Q: What does r2SCAN+rVV10 give for a bilayer of GaSe-type In2SSe (S-In-In-Se from the bottom) in AbbA AbbA stacking (stacking written from the bottom layer up, anion sites capitalized) (remark: not checked against measurements)?
A: The total energy minus that of the AbbA BccB stacking sequence is 85.23 meV per unit cell, the d_int (distance between the layers' facing atomic planes) is 3.824 angstrom and the Δφ (electrostatic potential in vacuum, above minus below) is 371.6 mV.

Task: estimate the r2SCAN+rVV10 result for a bilayer of GaSe-type Ga2SSe (S-Ga-Ga-Se from the bottom) in AbbA AbbA stacking (stacking written from the bottom layer up, anion sites capitalized) (remark: not checked against measurements).
Answer: total energy minus that of the AbbA BccB stacking sequence 65.31 meV per unit cell, d_int (distance between the layers' facing atomic planes) 3.894 angstrom and Δφ (electrostatic potential in vacuum, above minus below) 449.8 mV